| Crystal | Symmetry | System | Theory | Theoretical energy band gap [eV] |
|---|---|---|---|---|
| ordered Mg0.25Zn0.75ZrRh | I4mm | uniaxially strained by -2.4% along [001], zero transverse strain | HSE06 hybrid DFT | 0.00 |
| CaLiAs | P63/mmc | - | QSGW | 2.29 |